Computed values

crystal & space group & theory & transverse wave speed c$_T$ in a polycrystalline solid [km s⁻¹] & θ$_D$ from the mean sound velocity [K] \\
\hline
C3 Hf2 Nb1 W1 & P$\bar{1}$ & PET-OMAD-S (machine-learned potential) & 3.532 & 497.8 \\
Al5 Co2 Ni1 Ru2 & Amm2 & GGA-PBEsol & 4.127 & 592.6 \\
Cd1 Ge4 O2 S12 Sr4 Zn1 & P$\bar{4}$ & GGA-PBEsol & 2.393 & 279.9 \\
Co6 Ni1 Rh4 Ru1 & P$\bar{1}$ & SevenNet-l3i5 (machine-learned potential) & 2.793 & 403.7 \\
Ba2Sr3SnS6 & C2 & PET-MAD-S 1.6 (machine-learned potential) & 2.609 & 280.3 \\
C4 Ta7 Zr1 & P3m1 & MACE-MPA-0 (machine-learned potential) & 2.747 & 379.2 \\
Au4 La2 Li1 Mg1 Zn4 & C2/m & r2SCAN meta-GGA & 1.221 & 151.6 \\
Al1 Ga1 La2 & Cmcm & r2SCAN meta-GGA & 2.473 & 276.2 \\
Ag12 Ge1 O16 S2 Sn1 & I$\bar{4}$m2 & MACE-MPA-0 (machine-learned potential) & 1.760 & 238.8 \\
Ti4V2Co5Ir & Cm & PET-OMat-S (machine-learned potential) & 2.664 & 376.6 \\
Hg1 Mg1 O2 & C2/c & GGA-PBEsol & 2.230 & 316.4 \\
Ag1 Cu3 Ge2 Se8 Zn2 & C2 & PET-OMat-S (machine-learned potential) & 2.097 & 244.7 \\
Cu2ZnGeTeSe3 & Cm & PET-MAD-S 1.6 (machine-learned potential) & 2.148 & 251.1 \\
As2 Hf1 Ti2 Zr1 & Cmcm & PET-OMAD-S (machine-learned potential) & 2.687 & 347.3 \\
La2Pt2GaGe5 & Amm2 & SevenNet-l3i5 (machine-learned potential) & 1.502 & 184.5 \\
La3Pt3InGaSn & Pm & MACE-MPA-0 (machine-learned potential) & 1.887 & 219.4 \\